DFT results

compound; space group; theory; result
Ga₂MgS₄; P4̄2m; HSE06; "ρ_calc 3.126 g/cc; average nearest-neighbour interatomic distance 2.317 Å; unit-cell edge length a 5.206 Å; unit cell dimension c 5.722 Å; ⟨d_NN⟩ (S site, 3-fold coordination) 2.346 Å"
CuCaSi₃; I4mm; r²SCAN+SOC; volume per atom 16.8 A^3/atom